Simulation summary

At the r²SCAN+rVV10 level, AlSiSe in R-3m, #166 shows a theoretical density of 3.17 g/cm³, a formation energy ΔE_cp relative to the most competing phases of -21 meV/atom and a cohesive energy per atom of 4.33 eV per atom.

At the HSE06 level, Ga2(NH2)F5 in C2, #5 shows a calculated VBM–CBM gap of 5.94 eV.

According to HSE06, PdCl2 in P-3 has a calculated smallest direct gap of 1.83 eV.

At the r²SCAN level, YCrO2S in Imma, #74 shows a theoretical density of 4.93 g/cm³, a formation energy ΔE_cp relative to the most competing phases of 218 meV/atom and a cohesive energy per atom of 5.78 eV per atom.